tetragonal Rb2ScCl5 (P4/mmm), on the lattice of Cs2ScCl5 | r²SCAN | mean nearest-neighbour distance 2.779 Å | mean Rb-site bond distance (CN = 10) 3.688 Å
tetragonal BeGa2SiN4 (I-42m), on the lattice of BeAl2SiN4 | r²SCAN | mean nearest-neighbour distance 1.786 Å | mean Ga-site bond distance (CN = 4) 1.901 Å